{"formula": "Zr5Ir", "sg": "Cmmm", "xc": "r2SCAN", "average volume per atom [A^3/atom]": 20.6}
{"formula": "MgCu2GeSe3Te", "sg": "Cm", "xc": "HSEsol+SOC", "electron band mass [mₑ]": 0.13}
{"formula": "KNa2Au3BiSb", "sg": "R3m", "xc": "PET-OMat-S+D3(BJ) (machine-learned potential)", "polycrystalline shear modulus in the Voigt-Reuss-Hill approximation [GPa]": 12.58, "polycrystalline Young's modulus (Hill) [GPa]": 33.32, "single-crystal elastic constant C11 [GPa]": 46.64, "single-crystal elastic constant C12 [GPa]": 28.98, "single-crystal elastic constant C13 [GPa]": 21.89, "single-crystal elastic constant C33 [GPa]": 46.91}
{"formula": "Pt2AuCu", "sg": "P4/mmm", "xc": "PBEsol", "E_f [eV/atom]": -0.02}